{"compound": "PdCrO2 delafossite", "system": "neutral carbon in an interstitial position, 28 atoms/cell", "method": "GGA-PBE", "remark": "not the ground state", "maximum host-atom displacement [Å]": 0.137}
{"compound": "GaAl4As5", "space_group": "Cm", "system": "neutral Al interstitial, 30-atom cell", "method": "GGA-PBE", "maximum host-atom displacement [Å]": 0.201}
{"compound": "Sn3SiO8", "space_group": "Cmmm", "system": "neutral oxygen interstitial, 24 atoms/cell", "method": "GGA-PBEsol", "maximum host-atom displacement [Å]": 0.896}
{"compound": "LaGa2", "space_group": "Cmmm", "system": "neutral oxygen in an interstitial position, -2.4% biaxial strain in the (11-20) plane, 24-atom supercell", "method": "GGA-PBEsol", "maximum host-atom displacement [Å]": 0.394}
{"compound": "SiGe7", "space_group": "Cm", "system": "neutral germanium interstitial, 32 atoms/cell", "method": "GGA-PBE", "maximum host-atom displacement [Å]": 0.162}
{"compound": "Mo3Fe3N", "space_group": "Fd-3m", "system": "neutral molybdenum interstitial, 28 atoms/cell", "method": "GGA-PBE", "remark": "not the ground state", "maximum host-atom displacement [Å]": 0.293}
{"compound": "Ga3AlN2P2", "space_group": "Cm", "system": "neutral gallium monovacancy (next to 2 N), 32 atoms/cell", "method": "r²SCAN", "maximum host-atom displacement [Å]": 0.569}
{"compound": "elemental selenium", "space_group": "P3121", "system": "neutral lithium in an interstitial position, 27 atoms/cell", "method": "PBE+D3(BJ)", "maximum host-atom displacement [Å]": 0.206}
{"compound": "cristobalite-like boron orthophosphate", "system": "neutral oxygen interstitial, 48 atoms/cell", "method": "r²SCAN", "maximum host-atom displacement [Å]": 0.723}
{"compound": "marcasite-type ruthenium diantimonide", "space_group": "Pnnm", "system": "neutral nitrogen in an interstitial position, +0.8% biaxial strain in the (001) plane, 24-atom supercell", "method": "GGA-PBE", "maximum host-atom displacement [Å]": 0.520}
{"compound": "thortveitite-type Mg2As2O7", "space_group": "C2/m", "system": "neutral O interstitial, 33-atom cell", "method": "r²SCAN", "maximum host-atom displacement [Å]": 0.455}
{"compound": "orthorhombic tungsten hemicarbide", "system": "neutral carbon interstitial, 24 atoms/cell", "method": "GGA-PBEsol", "maximum host-atom displacement [Å]": 0.148}
{"compound": "CeO2", "space_group": "I41/amd", "system": "neutral F interstitial, 30-atom cell", "method": "LDA", "maximum host-atom displacement [Å]": 0.483}
{"compound": "4H-ZnS", "space_group": "P63mc", "system": "neutral Zn interstitial, 32-atom cell", "method": "GGA-PBEsol", "maximum host-atom displacement [Å]": 0.251}
{"compound": "CdHgTe2", "space_group": "P3m1", "system": "neutral hydrogen in an interstitial position, 36 atoms/cell", "method": "GGA-PBEsol", "maximum host-atom displacement [Å]": 0.613}
{"compound": "hexagonal indium mononitride", "system": "neutral copper in an interstitial position, 36 atoms/cell", "method": "LDA", "maximum host-atom displacement [Å]": 0.160}
{"compound": "NiSi3P4", "space_group": "I-42m", "system": "neutral silicon interstitial, 32 atoms/cell", "method": "LDA", "maximum host-atom displacement [Å]": 1.735}
{"compound": "Li2PdO2", "space_group": "Immm", "system": "neutral oxygen interstitial, 45 atoms/cell", "method": "GGA-PBE", "maximum host-atom displacement [Å]": 0.357}
{"compound": "Sb2SeTe2", "space_group": "P1", "system": "neutral selenium interstitial, 30 atoms/cell", "method": "GGA-PBE", "maximum host-atom displacement [Å]": 1.043}
{"compound": "GaAl4P5", "space_group": "Cm", "system": "neutral copper in an interstitial position, 30 atoms/cell", "method": "GGA-PBEsol", "maximum host-atom displacement [Å]": 0.061}
{"compound": "HfVO4", "space_group": "P21", "system": "neutral lithium in an interstitial position, 24 atoms/cell", "method": "r²SCAN", "maximum host-atom displacement [Å]": 0.106}
{"compound": "WMoN2", "space_group": "P3m1", "system": "neutral oxygen in an interstitial position, 32 atoms/cell", "method": "GGA-PBEsol", "maximum host-atom displacement [Å]": 0.333}
{"compound": "wurtzite aluminium nitride", "space_group": "P63mc", "system": "neutral oxygen in an interstitial position, 36 atoms/cell", "method": "GGA-PBE", "maximum host-atom displacement [Å]": 0.545}
{"compound": "MoAlB MAB phase", "space_group": "Cmcm", "system": "neutral Al vacancy, 30-atom cell", "method": "r²SCAN", "maximum host-atom displacement [Å]": 0.227}